Calculated properties

At the PBEsol on HSE06 geometries level, interstitial H (charge +1; 3.3 Å into the 4H-SiC from the interface; nearest its centre are H at 0.0 Å, C at 1.1 Å and Si at 1.8 Å) in a stack of nitrided SiO2 on 4H-SiC(11-20) (remark: atoms' shifts narrowly missed their lab check; one small model of the interface) shows an initial-state C 1s binding-energy shift caused by the defect (one atom 1.1 Å from the defect's centre) of 1.55 eV, an initial-state Si 2p binding-energy shift caused by the defect (one atom 1.8 Å from the defect's centre) of 1.09 eV, an initial-state Si 2p binding-energy shift caused by the defect (one atom 2.0 Å from the defect's centre) of 0.77 eV, an initial-state C 1s binding-energy shift caused by the defect (one atom 2.0 Å from the defect's centre) of 0.70 eV, an initial-state Si 2p binding-energy shift caused by the defect (one atom 2.1 Å from the defect's centre) of 0.67 eV and an initial-state C 1s binding-energy shift caused by the defect (one atom 2.3 Å from the defect's centre) of 0.57 eV. According to r2SCAN+rVV10//rev-vdW-DF2, SiH3Cl* → SiH3* + Cl* on Co/Si-terminated CoSi(100) with 1.9 EtCp/nm² preadsorbed (A = 1.56 nm²) (remark: the same calculation in rev-vdW-DF2 missed its lab check on clean surfaces' barriers; the slab's lower magnetic state isn't used) has a reverse activation barrier from the separately adsorbed products of 0.64 eV and an energy of the transition state relative to the gas-phase reactant of -1.44 eV. According to r2SCAN ΔSCF on r2SCAN+rVV10 geometries, a C atom (bonded to 3 H and C; one of 2 alike) of intact adsorbed AlMe2(OiPr) on clean (-111) face of HfO2 in the monoclinic phase (surface coverage 0.76 nm⁻²) (remark: not checked against measurements) has a core-level C 1s binding-energy shift (relative to C bonded to 3 H and C in gaseous AlMe2(OiPr)) of -0.37 eV, an initial-state part of the C 1s shift (relative to C bonded to 3 H and C in gaseous AlMe2(OiPr)) of 0.71 eV and a final-state (screening) part of the C 1s shift (relative to C bonded to 3 H and C in gaseous AlMe2(OiPr)) of -1.08 eV. At the HSE06+D3(BJ) level, a W vacancy near the interface of amorphous HfO2 on monolayer WSe2 (3.2 Å from interface 1 on the monolayer WSe2 side, 6-fold Se-coordinated site) (remark: one site in one model; the defect moves or rebonds away from this site) shows a net spin moment (charge state +2) of 0.00 μB and a shortest distance across the vacancy, Se-Se (charge state +2) of 3.02 Å. At the RPBE + harmonic transition-state theory on rescaled r2SCAN geometries and vibrations level, C migration by the interstitial mechanism in Ta4N3 (I4/mmm) (on the way C takes a site of N and pushes that atom out, in the fastest direction, within the (001) plane) (remark: not checked against measurements; a lower path may have been missed) shows a log10 of the diffusivity in m²/s (100 °C) of -60.3, a log10 of the diffusivity in m²/s (400 °C) of -35.7, a log10 of the diffusivity in m²/s (800 °C) of -24.3, an activation energy of diffusion (Arrhenius slope at 400 °C) of 4.08 eV and a log10 of the diffusion prefactor D0 in m²/s (400 °C) of -5.1. According to rev-vdW-DF2, solid Cr(C13H15)2 (C13H15 has SMILES CC(C)(C)[c-]1ccc2ccccc21) (molecular solid crystallizing in P21/c, primitive cell containing 2 formula units) has a density of 1.277 g/cm³, a lattice constant along the unique axis of 11.014 Å and a lowest optical phonon wavenumber at Γ of 31 cm-1. According to HSE06, a defect pair of Si on the C site and a vanadium dopant on a Si site in 4H-carborundum (4H polytype, charge -1, spin 1, on the quasi-cubic site of C and the quasi-cubic site of Si, about C3v symmetry, nucleus: Si with 3 C at 1.88 to 1.89 Å and 1 Si at 2.17 Å, 3.78 Å from the atom with the most spin, mean of 3 alike) (remark: the isotropic part lacks core polarization) has a principal ²⁹Si hyperfine value (smallest in size) of -10.2 MHz, a principal ²⁹Si hyperfine value (middle in size) of -10.3 MHz and a principal ²⁹Si hyperfine value (largest in size) of -12.9 MHz. According to HSE06, the Mo_In-H_i complex in bixbyite indium sesquioxide (Ia-3) (In site with 6 O ligands, mean bond length 2.19 Å, net spin moment 1 μB when the charge is +3 and 2 μB when it is +2) (remark: the pair isn't bound at some charges; from an extrapolated curve; such barriers missed their lab check, and real ones can be far lower) has a classical capture barrier from the configuration-coordinate curves (electron capture at charge +3) of 0.05 eV and a Marcus capture barrier (electron capture at charge +3) of 0.05 eV.